Calculated properties

r²SCAN predicts that a Ga atom (neighbours O at 1.82, 1.82, 1.86 and 1.87 Å; nearest metal Zn at 3.05 Å; 2.47 Å from the defect) at interstitial H (charge +1; as a hydroxyl; nearest metals Ga at 2.5 Å, Zn at 2.5 Å, Zn at 2.5 Å, Zn at 2.6 Å and Ga at 3.0 Å) in amorphous form of InGaZnO₄ (remark: such values missed their lab check; a learned potential made the glass) has a quadrupole coupling C_Q of ⁷¹Ga of -17.6 MHz and a field-gradient asymmetry η of 0.07.